the RPA on formation and cohesion (on r2SCAN's orbitals) run on Y3RuIn (Pm-3m) finished: RPA cohesive energy = 4.49 eV/atom